First-principles data

* solvated second intermediate (INT2) in F⁻ cleavage of the Si-Si bond of cluster SiH(SiH3)2-SiH3 (Si model) in aqueous solution, 3 further explicit waters, etchant at 1 mol/L, associative path; at this point: with the bond broken and a new group on the center: ωB97M-V/SMD//B3LYP-D4 Wiberg bond index of the Si–Si bond to the leaving group 0.07, IAO-derived charge of the silicon center 0.66 e, IAO charge q(Si) of the leaving atom -0.21 e, Si-F WBO (newly formed bond) 0.53